PBEsol run on Rh2O3 (R-3c) finished: shear modulus = 105 GPa, Young's modulus = 278 GPa
PBEsol run on ReCa4N4 (P-1, triclinic) finished: shear modulus = 51 GPa, Young's modulus = 130 GPa
r2SCAN run on 4H-BaRhO3 (P63/mmc) finished: shear modulus = 54 GPa, Young's modulus = 140 GPa
r2SCAN+rVV10 run on ZnLa3O (Imma, orthorhombic) finished: shear modulus = 25 GPa, Young's modulus = 67 GPa